Simulation summary

Formula & System & Functional & Remark & Result \\
\hline
Ti monovacancy on the mixed Si–Ti termination of C49-phase TiSi$_2$(001) & non-reconstructed surface & PBEsol & the same calculation in r2SCAN missed its lab check on pure metals' adatoms; a lower path may exist; a lower form of the defect may exist; may not be converged with the cell's size; this ideal face wouldn't be stable in equilibrium & E$_f$ + E$_m$, diffusion ∥ [100], stoichiometric, 300 °C 3.35 eV \\
bare Mo(110) surface & C atom (bonded to 3 H and C; one of 3 alike) of intact adsorbed (2,4-dimethylpentadienyl)(ethylcyclopentadienyl)ruthenium, coverage 0.89 × 10¹⁴ cm⁻² & RPBE ΔSCF on r2SCAN+rVV10 geometries & not checked against measurements; partly dissociated, with a bond stretched by over 18%; the hole is probably overscreened in this small cell; a charge-transfer final state, so the main line may lie higher & core-level C 1s binding-energy shift (relative to C bonded to 3 H and C in gaseous Ru(EtCp)(dmpd), 1.52 Å from its heavy neighbour, after adding the adsorbate-free surface's work function) 0.10 eV \\
SiF$_4$ on an isolated monolayer of MoS$_2$ & molecular adsorbate, areal density 0.72 nm⁻² & ωB97M-V//r2SCAN+rVV10 & not checked against measurements & adsorption energy E$_{ads}$ (negative = exothermic) -0.27 eV \\
low-density non-crystalline InGaZnO$_4$ (mass density 5.53 g/cm³) & O vacancy (charge +1; the missing O was bonded to 2 In and 1 Ga; nearest metals Ga at 1.9 Å, In at 1.9 Å, In at 2.5 Å, Zn at 3.2 Å and In at 3.5 Å) & HSE06 on r2SCAN geometries & not checked against measurements; a learned potential made the glass; this form is never the stable one in HSE06 & standard deviation σ of the entire In, Ga and H hyperfine pattern in ESR 110.7 mT; standard deviation of the full EPR spectrum due to In, Ga and H hyperfine splittings excluding the largest-contributing nucleus 41.7 mT; participation ratio P of the spin distribution (~170-atom cell, whole cell = 1) 0.049 \\